First-principles data

When Y4IrAg3 in R-3m, rhombohedral is calculated with DFT-r2SCAN, the states at the Fermi level per eV per atom of its element (Y 4d) is 0.85, the states at the Fermi level per eV per atom of its element (Ir 5d) is 0.30 and the states at the Fermi level per eV per atom of its element (Ag 4d) is 0.075.
When NbRh2Au in P4/mmm, tetragonal is calculated with DFT-r2SCAN, the states at the Fermi level per eV per atom of its element (Nb 4d) is 0.67, the states at the Fermi level per eV per atom of its element (Rh 4d) is 0.16 and the states at the Fermi level per eV per atom of its element (Au 5d) is 0.072.